Q: What does r2SCAN meta-GGA give for AgCa₁₅Ge₁₆N₃₂ [I-4]?
A: The largest site-resolved magnetic moment is 0.23 μ_B, the Js is 0.00 T and the energy by which FM order is favored over the best competing order is -3 meV per magnetic atom.

Q: What does r2SCAN+rVV10 give for the (100) surface plane of ordered In₀.₅Al₀.₅P [Pmc2₁]?
A: The surface energy is 0.90 J m-2.

Q: What does r2SCAN meta-GGA give for the (100) surface plane of ScCoTe [F-43m] (spin-paired calculation)?
A: The surface energy is 1.47 J m-2.

Task: estimate the HSE06 hybrid DFT result for BiAs₃O₆ [Pc].
Answer: theoretical Eg (direct) 4.76 eV, theoretical Eg (with SOC) 4.18 eV, volumetric mass density 5.03 g/cm³ and E_hull (compound itself excluded from the hull) 10 meV per atom

Q: What does r2SCAN meta-GGA give for the (100) surface plane of LiNaO [Pnma]?
A: The surface energy is 0.53 J m-2.

Task: estimate the r2SCAN+U result for α-MoO₃ [Pnma].
Answer: rigidity modulus 39 GPa and Young's modulus E 90 GPa

Q: What does r2SCAN meta-GGA give for Heᵢ in Pt₄Zr₃ [R-3]?
A: The change in total magnetic moment of the cell on adding one He atom is 0.00 μ_B.

Q: What does r2SCAN meta-GGA give for Hf₇Eu₂N₁₁ [C2/m]?
A: The formation energy from the elements is -1.84 eV/atom.

Q: What does r2SCAN meta-GGA give for Pd₃Na [Pm-3m] (remark: the magnetic order is undecided)?
A: The largest site-resolved magnetic moment is 0.17 μ_B, the Js is 0.09 T, the absolute DOS spin polarization at EF is 1 % and the energy by which FM order is favored over the best competing order is 0.9 meV per magnetic atom.

Q: What does r2SCAN meta-GGA give for NbCoAl [Cmcm]?
A: The rigidity modulus is 94 GPa and the Young's modulus E is 240 GPa.

Q: What does DD-RSH-CAM with spin-orbit coupling give for Li3Ag2Sc3In2O10 [P-3m1]?
A: The theoretical minimum direct energy gap less the fundamental gap with the dielectric-dependent range-separated hybrid DD-RSH-CAM is 0.77 eV.

Task: estimate the r2SCAN meta-GGA result for Zn₃NiMo₆N₂ [R32].
Answer: magnetic moment per atom 0.00 Bohr magnetons per atom

Q: What does r2SCANh give for BiAg₁₆B₁₅O₃₂ [P1]?
A: The formation energy from the elements is -1.58 eV/atom.

Task: estimate the HSE06 hybrid DFT result for Mo₂WV₂O₁₂ [P2₁/c].
Answer: theoretical Eg (direct) 2.57 eV and theoretical Eg (with SOC) 2.57 eV

Task: estimate the r2SCAN meta-GGA result for W₂Sb [P4/nmm].
Answer: volumetric mass density 13.74 g/cm³, E_hull (compound itself excluded from the hull) 197 meV per atom, atomisation energy per atom 5.96 eV/atom and N(EF) 0.32 per eV per atom

Q: What does r2SCAN meta-GGA give for RhZrGe [Pnma]?
A: The rigidity modulus is 87 GPa and the Young's modulus E is 224 GPa.

Q: What does r2SCAN+rVV10 give for Tl₂O [P6₃/mmc]?
A: The volumetric mass density is 10.47 g/cm³, the E_hull (compound itself excluded from the hull) is 34 meV per atom and the atomisation energy per atom is 3.16 eV/atom.
Measurements on Tl2O (R-3m) find a cohesive energy of 2.69 eV per atom (heats of formation). Measurements on Tl2O (rhombohedral, R-3m) find a density of 10.36 g/cm³.

Q: What does r2SCAN+U give for ordered Ba₀.₂₅Sr₂.₇₅Fe₂O₆ [Cm]?
A: The largest site-resolved magnetic moment is 3.74 μ_B, the Js is 0.00 T and the energy by which FM order is favored over the best competing order is -200 meV per magnetic atom.

Task: estimate the r2SCAN meta-GGA result for the (001) surface plane of ordered CaHf₁.₅Zr₀.₅C₂O [Pmma] (slab: large).
Answer: r²SCAN adsorption energy of CO -0.28 eV

Task: estimate the r2SCAN meta-GGA result for Ru₄HgNa₃O₁₂ [R3] (remark: the magnetic order is undecided).
Answer: magnetic moment per atom 0.02 Bohr magnetons per atom

Q: What does r2SCAN+D4 give for the (0001) surface plane of Pt₃Te [R-3]?
A: The surface energy is 0.40 J m-2.

Task: estimate the HSE06 hybrid DFT result for Sc₂S₃ [P-1].
Answer: theoretical Eg (direct) 2.62 eV
In experiments on Sc2S3 (Fddd), the band gap is 2.8 eV.

Q: What does DFT (PBEsol) give for GaCo₃Ta₂ [P6₃/mmc]?
A: The atomic volume is 12.8 A^3/atom.

Q: What does r2SCAN+rVV10 give for the (110) surface of ZnTiN2 [Cc] (remark: may be polar)?
A: The surface energy is 1.85 J m-2.